DFT results

Crystal	Functional	Remark	dNN(Mn–S), q = +1 [angstrom]	net Bader charge of Mn in the +1 charge state [e]	dNN(Mn–S), q = 0 [angstrom]	net Bader charge of Mn in the 0 charge state [e]	dNN(Mn–S), q = -1 [angstrom]	net Bader charge of Mn in the -1 charge state [e]
W-site Mn in free-standing 2H-WS2 single layer	HSE06	such sites, shapes and spins missed their lab check	2.33	1.07	2.33	1.15	2.32	1.17